| crystal | symmetry | system | functional | remark | result |
|---|---|---|---|---|---|
| ordered Hf0.5Zr0.5O2 | Pc, monoclinic | pair made of magnesium at the hafnium position and the oxygen vacancy (Mg_Hf–V_O), polar orthorhombic phase, Hf and Zr in alternate (001) planes, charge +1, spin 1/2, on the O site with 2 Hf and 1 Zr at a mean 2.11 Å, about C1 symmetry, nucleus: Hf with 7 O at 2.03 to 2.28 Å, 3.16 Å from the atom with the most spin | PBEsol on HSE06 geometries | this charge is never the stable one; the isotropic part lacks core polarization | ¹⁷⁷Hf isotropic hyperfine parameter a_iso -1.26 MHz; dipolar ¹⁷⁷Hf hyperfine coupling constant T (A∥ = a_iso + 2T) 0.44 MHz |
| C | Fd-3m, cubic | pair made of arsenic at a substitutional site and magnesium at a substitutional site (As_C–Mg_C), charge 0, spin 1/2, about C3v symmetry, nucleus: C with 3 C at 1.48 to 1.57 Å and 1 Mg at 1.82 Å, 2.48 Å from the atom with the most spin, mean of 3 alike | PBEsol on HSE06 geometries | - | carbon-13 contact hyperfine coupling 35.1 MHz; axial component b of the carbon-13 hyperfine tensor (A∥ = a + 2b) 15.2 MHz; spin density integrated over the atom's Voronoi cell 0.125 electrons |
| beta-Ga2O3 | C2/m, monoclinic | pair made of fluorine at the oxygen position and iron at the gallium position (F_O–Fe_Ga), charge +1, spin 5/2, on the O site with 3 Ga at a mean 1.91 Å and the Ga site with 6 O at a mean 2.00 Å, about C1 symmetry, nucleus: O with 3 Ga at 1.87 to 2.12 Å and 1 Fe at 1.98 Å, 1.98 Å from the atom with the most spin | hybrid DFT (HSE06) | - | smallest-magnitude principal value of the ¹⁷O hyperfine tensor -8.78 MHz; principal component of A(¹⁷O) with the second-largest magnitude -9.31 MHz; oxygen-17 hyperfine interaction tensor eigenvalue farthest from zero -19.6 MHz; core-polarisation term of the isotropic ¹⁷O HFCC 3.45 MHz |
| YAG (Y3Al5O12) | - | iridium at the yttrium position (Ir_Y), μi = μi(pure element) for every species | hybrid DFT (HSE06) | a hybrid suits this metal reservoir poorly; not checked against measurements | formation energy at the VBM for charge state -1 14.45 eV; formation energy at the VBM for charge state -2 18.56 eV |
| Ge | - | pair made of a monovacancy and an interstitial hydrogen atom (V_Ge–H_i), at the measured lattice, charge -2, spin 1/2, about Cs symmetry, nucleus: Ge with 4 Ge at 2.45 to 2.46 Å, 4.27 Å from the atom with the most spin, mean of 2 alike | hybrid DFT (HSE06) | probably depends on the cell's size; sensitive to the k-mesh; the isotropic part lacks core polarization | a_iso(⁷³Ge) -4.12 MHz; anisotropic ⁷³Ge hyperfine coupling constant b (A∥ = a + 2b) -1.21 MHz |
| a-InGaZnO (In:Ga:Zn = 1:1:4) | - | O atom (bonded to 1 In and 3 Zn; 3.07 Å from the defect) at an O vacancy (charge 0; the missing O was bonded to 4 Zn; nearest metals Zn at 1.6 Å, Zn at 1.9 Å, Zn at 1.9 Å, Zn at 3.0 Å and In at 3.6 Å) | LAK on r2SCAN geometries | such values missed their lab check; a learned potential made the glass | ¹⁷O quadrupole coupling C_Q (eQV_zz/h) -1.58 MHz |
| the gas-phase protolysis Ru(OH)F4 + H2O → Ru(OH)2F3 + HF | - | - | CCSD(T)//ωB97X-D3(BJ) | the same calculation in ωB97M-V missed its lab check on transition metals' reaction enthalpies | reaction enthalpy ΔHr (298 K) -31.6 kJ/mol |
| Ru(0001), with a full layer of H in fcc hollows | - | Cl atom (bonded to P; one of 3 alike) of intact adsorbed PCl3, coverage 0.99 per nm² | r2SCAN ΔSCF on r2SCAN+rVV10 geometries | not checked against measurements | Cl 2p3/2 BE shift (after adding the work function of the surface without adsorbates, reference: Cl attached to P in PCl3 vapor) -1.99 eV; Cl 2p3/2 BE shift, initial-state part (adsorbate-free surface WF added, reference: Cl bonded to P in gas-phase PCl3) 0.39 eV; Cl 2p3/2 BE shift due to final-state effects, referenced to Cl bound to P in PCl3 vapor (WF of the adsorbate-free surface added to the BE) -2.38 eV |
| AlSb (F-43m) with Be on 3.12% of the Al sites (5.4×10²⁰ cm⁻³) | - | periodic array of neutral dopants, at the undoped r2SCAN+rVV10 lattice, no spin-orbit coupling | TASK on r2SCAN geometries | not checked against measurements | valence band maximum relative to the Fermi level in the undoped crystal with the same hole density and a uniform neutralising background 0.181 eV |
| Si2N2O | Cmc21 | Bi on Si's site, net spin 0 μB at charge +1 and 1 μB at charge 0 | HISS | such barriers missed their lab check, and real ones can be far lower | Marcus electron-capture barrier, q = +1 2.33 eV; Eb,p (classical, CC diagram, q = 0 before capture) 0.30 eV; activation barrier for capture of a hole at charge 0, Marcus model 0.23 eV |
| F-terminated Si(100)-(2×1) (one F per dimer atom) | - | O atom (in CO2; bonded to C, and to Si of the surface) of reacted CO2 (inserted into a surface Si-Si bond), surface coverage 0.85 nm⁻² | HSE06 ΔSCF on r2SCAN+rVV10 geometries | not checked against measurements; other products may be lower | O 1s binding energy minus that of O bonded to C in gaseous CO2 -3.03 eV |
| Al2O3 | R-3c, rhombohedral | (01-12) cleavage with Sc replacing Al atoms at the fracture plane, corundum-type structure, 2.05 Sc per nm² or 1 per 2 primitive cells of the plane, neutral cell, cut between atomic planes 1.35 Å apart, with O outermost on both sides, with Sc on the relaxed surface after cleaving | DFT (r2SCAN) | - | net Bader charge of scandium 2.07 e; d_min(Sc-O) 1.91 Å; signed perpendicular distance Δz of Sc above the outermost atom of the host -0.12 Å |
| SiH2I2 adsorbed on the CO-precovered (8.6 nm⁻²), Ni/Si-terminated NiSi(111) surface | - | 1.16 nm² of surface per periodic cell | RPBE//rev-vdW-DF2 | the same calculation in rev-vdW-DF2 missed its lab check on clean surfaces; the surface itself rearranges; it may split as it lands; an adsorbed state may be short-lived; the clean surface was searched harder than the layer; it binds differently on the clean surface | change in adsorption energy relative to the clean surface (positive = weaker binding) 0.14 eV |
| a-InGaZnO (In:Ga:Zn = 2:1:2) | - | O atom (bonded to 3 In and 1 Zn at 1.96 to 2.45 Å), sample 7, generated by quenching, no defect introduced | r2SCAN with semicore states | such values missed their lab check; a learned potential made the glass; the sign means little, as η is near 1 | ¹⁷O quadrupole coupling C_Q (eQV_zz/h) -1.85 MHz |
| amorphous In-Ga-Zn oxide (In:Ga:Zn = 3:1:1) | - | O vacancy holding one H (charge 0; with one electron trapped on metals) | HSE06 on r2SCAN geometries | not checked against measurements; a learned potential made the glass; such forms are almost never the stable ones; most sites may ionize in a larger cell; some sites aren't minima in HSE06; some sites have a separate and much higher structure than the next lower charge's | second-moment width √M2 of the whole EPR spectrum from In, Ga and H hyperfine couplings (mean value for 12 sites) 326.4 mT; total In, Ga and H hyperfine broadening of the ESR signal (1σ), lowest of 12 sites 102.1 mT; maximum standard deviation of the full EPR spectrum due to In, Ga and H hyperfine coupling among 12 sites 516.8 mT; 1σ dispersion across 12 sites of the root-mean-square width of the complete electron paramagnetic resonance spectrum from In, Ga and H hyperfine couplings 158.8 mT |
| the reaction N2O* → NO* + N* on Mo(110) precovered with 1.8 CH2CHCHCH2 per nm² | - | 1.12 nm² cell | harmonic transition-state theory on RPBE//rev-vdW-DF2 | the layer rearranges into a lower form than its reference; the layer has a lower arrangement that the search missed; the layer rearranges into a higher form than its reference, and a lower one may exist | 300 °C reverse rate constant per site at unit coverages, log10(k/s⁻¹) -10.1 |